First-principles data

RbInBiH (R3m) / r²SCAN+rVV10 / calculated bandgap 0.3 eV
VZn6 (Fm-3m) / r²SCAN / saturation magnetisation μ_0M_s 0.17 T / spin polarization at the Fermi level -75 %
Ba2Mg3GaGe4 (P-4m2) / r²SCAN / Ga NQCC (absolute value) 5.94 MHz / highest Ga NQR frequency 2.97 MHz
CsCu2SbCl6 (R-3) / r²SCAN+rVV10 / DOS effective mass md* of the conduction band 1.0 m_0 / effective conduction band density of states (300 K) 2.5e+19 cm^-3 / spacing of the two lowest CBs 0.40 eV / hole effective mass mh* 17 m_0 / density-of-states mass md* for holes 19 m_0 / effective DOS Nv (T = 300 K) 2.1e+21 cm^-3
Mg6Ir5In (Cmmm) / r²SCAN / heat of formation -0.3 eV/atom
NaTlCaBr4 (Imma) / r²SCAN+rVV10 / energy above hull (E_hull) 61 meV per atom / atomization energy per atom 3.39 eV/atom / density 4.18 g/cm³ / ΔHf (incl. SOC) -1.701 eV/atom
MgPtZn (P-62m) / r²SCAN / electron occupation of the 5d subshell per platinum atom 9.5 / band center ε_5d − EF of occupied Pt states -3.34 eV / electron occupation of the 3d subshell per zinc atom 10 / band center ε_3d − EF of occupied Zn states -7.38 eV
Ba4AsPO (Cmcm) / r²SCAN+rVV10 / pressure coefficient of the band gap dE_g/dP -35.1 meV/GPa / calculated volumetric deformation potential of the energy gap 1.57 eV / calculated logarithmic volume derivative of the minimum direct bandgap 1.57 eV / bulk modulus under hydrostatic loading 44.7 GPa
FeCoPt2 (Cmmm) / r²SCAN / Co–Pt nearest-neighbor distance 2.67 angstrom / Fe–Pt nearest-neighbor distance 2.67 angstrom
ZrCo2Si2 (I4/mmm) / r²SCAN / volume 13 Å^3/atom
VMnFe4Si2 (R-3m) / r²SCAN / average volume of vanadium atoms by Bader partitioning 8.6 Å3 / average volume of manganese atoms by Bader partitioning 9.5 Å3 / average volume of iron atoms by Bader partitioning 11.2 Å3 / average volume of silicon atoms by Bader partitioning 11.8 Å3
Y2Ir12Si7 (P-3) / r²SCAN / EFG tensor eigenvalue Vzz for Y -2.17 ×10²¹ V/m² / Y-site field-gradient asymmetry parameter 0.00
BaAuGa (P-6m2) / r²SCAN / volume 28 Å^3/atom
LaYMo2C3 (Cm) / r²SCAN / ħω_p 2.38 eV / √⟨v_F²⟩ 2.68 ×10⁵ m/s / ρ0 × λ 25.4 ×10⁻¹⁶ Ω m² / lowest Drude plasma frequency 2.11 eV / plasma frequency along the direction where it is highest 2.54 eV / best-axis ρλ 22.5 ×10⁻¹⁶ Ω m²
MgTi2Se4 (C2/m) / r²SCAN / N(EF) 0.24 per eV per atom
Li8Pb3 (R-3m) / r²SCAN (remark: metallic, and in good metals electrons carry most of the heat) / κe (Wiedemann–Franz, 300 K) 33 W/(m·K) / ratio of bulk modulus to shear modulus 1.24 / speed of sound (longitudinal) 3.24 km s⁻¹ / sound velocity vT (shear mode) 2.02 km s⁻¹ / average sound velocity 2.22 km s⁻¹ / Debye temperature TD 248 K / minimum lattice thermal conductivity κ_min 0.57 W/(m·K)
C13H16N2O6 (P-1) / r²SCAN+rVV10 / heat of formation -0.3 eV/atom
SrIn2Ga2 (I4/mmm) / r²SCAN / interband contribution to ε2 at 3 eV 21 / interband contribution to ε2 at 5 eV 4.4
Ta2ZnGa2Al3 (P-4m2) / r²SCAN / electron occupation of the 5d subshell per tantalum atom 4.5 / band center ε_5d − EF of occupied Ta states -2.28 eV / electron occupation of the 3d subshell per zinc atom 9.9 / band center ε_3d − EF of occupied Zn states -7.59 eV / electron occupation of the 4s subshell per gallium atom 1.0 / band center ε_4s − EF of occupied Ga states -7.15 eV
SrRhSb (Pnma) / r²SCAN / reflection dip wavelength λ_dip 480 nm / reflectance at the dip minimum 27 %
Ca2Ni16Zn (R3m) / r²SCAN / heat of formation -0.1 eV/atom
MgSn3Br2Cl6 (C2/m) / r²SCAN+rVV10 / heat of formation -1.3 eV/atom
Mg2Au4ZnIn (R-3m) / r²SCAN / optical reflectivity R at 450 nm 84 % / optical reflectivity R at 550 nm 83 % / optical reflectivity R at 633 nm 78 % / optical reflectivity R at 650 nm 77 %
Sc6Zn5Al (Cmmm) / r²SCAN / C44 78.8 GPa / C55 80.1 GPa / C66 25.9 GPa
SrAl2SiS6 (C2/c) / r²SCAN+rVV10 shifted to the HSE06 gap / direct absorption onset at α = 1 μm⁻¹ 4.47 eV / calculated onset energy in excess of the band gap Eg 0.52 eV / direct absorption onset at α = 10 μm⁻¹ 4.71 eV / absorption coefficient at 589 nm from direct transitions 0.00 per μm / η_max of an ideal 0.5 μm thick solar cell (direct transitions only) 0.0 %
Ti8InBi2 (C2/m) / r²SCAN / Ti-3d N(EF) per eV per Ti atom 0.62 / In-5s N(EF) per eV per In atom 0.009 / In-5p N(EF) per eV per In atom 0.11 / Bi-6s N(EF) per eV per Bi atom 0.005 / Bi-6p N(EF) per eV per Bi atom 0.077
Li6HfTi2N6 (P-3) / r²SCAN shifted to the HSE06 gap / direct absorption onset at α = 1 μm⁻¹ 3.35 eV / calculated onset energy in excess of the band gap Eg 0.73 eV / direct absorption onset at α = 10 μm⁻¹ 3.36 eV / absorption coefficient at 589 nm from direct transitions 0.00 per μm / η_max of an ideal 0.5 μm thick solar cell (direct transitions only) 1.5 %
NaSrAlH6 (F-43m) / r²SCAN / volume 11 Å^3/atom
YCrOSe2 (C2/m) / r²SCAN / average volume of yttrium atoms by Bader partitioning 13.7 Å3 / average volume of chromium atoms by Bader partitioning 10.0 Å3 / average volume of oxygen atoms by Bader partitioning 12.6 Å3 / average volume of selenium atoms by Bader partitioning 25.9 Å3
C19H19FeN (P2_1) / r²SCAN+rVV10 / average volume of nitrogen atoms by Bader partitioning 16.3 Å3 / average volume of hydrogen atoms by Bader partitioning 6.7 Å3 / average volume of iron atoms by Bader partitioning 10.2 Å3 / average volume of carbon atoms by Bader partitioning 10.5 Å3
Li3Pt2As (I41/amd) / r²SCAN / product of resistivity and electron mean free path along the least favourable axis 30.2 ×10⁻¹⁶ Ω m²
Fe2Pd8In (C2/m) / r²SCAN / N(EF) 0.53 per eV per atom